| compound | case | method | remark | initial-state component of the Hf 4f7/2 binding energy shift with respect to the substrate line [eV] |
|---|---|---|---|---|
| fluorinated m-HfO₂(1̄11) at a coverage of 18.3 F atoms nm⁻² | surface Hf atom (bonded to 4 F and 4 O; 2.2 Å below the adsorbate-free surface's top heavy atom) beside intact adsorbed ZnEt2, adsorbed at a surface density of 0.76 × 10¹⁴ per cm² | r2SCAN ΔSCF on r2SCAN+rVV10 geometries | its lab check passed, but had no case like this; the surface is metastable, as it has a lower form; a bond of the surface opens; less sure for a transition metal in a compound | 0.67 |